VCr7 (I4/mmm), at p = 6 GPa; PBEsol; volume per atom: 11.1 Å3/atom
Zr2TiWN4 (C2/m); r2SCAN; volume per atom: 10.9 Å3/atom